Calculations on germanium monosulfide [No. 164] with r2SCAN+D4 yield an E_form of -0.2 eV per atom. In experiments on GeS (Pnma), the formation enthalpy is -69 kJ/mol, or -0.358 eV/atom (298 K).